LDA run on monoclinic TaNbP2 (space group Pc, no. 7) (remark: doubtful: it includes the strain energy of another functional's geometry) finished: ΔE_mix vs. I41md NbP and I41md TaP = -1.225 meV/atom
GGA-PBE run on TaNb3P4 (space group C2) (remark: doubtful: it includes the strain energy of another functional's geometry) finished: ΔE_mix vs. I41md NbP and I41md TaP = -1.022 meV/atom